{"compound": "V₃Cu₂", "space_group": "Fmmm", "method": "DFT (r2SCAN)", "remark": "the magnetic order is undecided", "largest atomic moment [μB]": 0.40, "magnetisation [T]": 0.00, "size of the spin polarisation at Fermi level [%]": 0.00, "lead of parallel spins over the best other order [meV per magnetic atom]": -1}
{"compound": "FePtCr2RhTe4", "space_group": "P3m1", "method": "DFT (r2SCAN)", "remark": "the magnetic order is undecided", "magnetic moment [μB per atom]": 0.42}
{"compound": "BaSrYTaO₆", "space_group": "R3", "method": "DD-RSH-CAM with spin-orbit coupling", "computed band gap [eV]": 6.53}
{"compound": "BePtSe₃", "space_group": "C2/m", "method": "r2SCAN+rVV10", "formation energy [eV per atom]": -0.48}
{"compound": "CaAlO2", "space_group": "Pbam", "method": "DFT (r2SCAN)", "magnetic moment [μB per atom]": 0.00}
{"compound": "ErYO₂(SeO₄)", "space_group": "P1̄", "method": "r2SCAN+rVV10", "volume [Å³ per atom]": 13.3}
{"compound": "SrTi₃O₄", "space_group": "Ccc2", "method": "r2SCAN+U", "volume [Å³ per atom]": 13.1}
{"compound": "Pt3CTe", "space_group": "P-1", "method": "r2SCAN+rVV10", "magnetic moment [μB per atom]": 0.00}